hydroxylated (101) surface of α-cristobalite SiO2, 4.9 OH nm⁻², all single silanols, reaction O-TaCl4* + AlEt3 → O-TaEtCl3* + AlEt2Cl (ligand swap with a co-reactant; following O-H* + TaCl5 → O-TaCl4* + HCl; the grafted Ta is bonded to one O and one OH of the surface), 1.63 nm² cell
functional: transition-state theory on rev-vdW-DF2//r2SCAN+rVV10
remark: not checked against measurements; a lower path may exist; the products lie above the transition state
log10 k_ads→TS (k in s⁻¹) at 100 °C: 7.4
log10 k_ads→TS (k in s⁻¹) at 200 °C: 8.4
log10 k_ads→TS (k in s⁻¹) at 300 °C: 9.1
log10 k_ads→TS (k in s⁻¹) at 400 °C: 9.6